Calculated properties

Calculations on a single Cu adatom on Pd_1ML/Cu(100) (pseudomorphic) with transition-state theory on r²SCAN+rVV10 (remark: not checked against measurements; a lower route may have been missed; the adatom is partly embedded, or the surface buckles under it; the added element's arrangement is assumed) yield a hop frequency per pathway in the easiest direction at 25 °C of 2000 s⁻¹, a hop frequency per pathway in the easiest direction at 100 °C of 140000 s⁻¹, a hop frequency per pathway in the easiest direction at 250 °C of 1.9e+07 s⁻¹ and a hop frequency per pathway in the easiest direction at 400 °C of 2.9e+08 s⁻¹.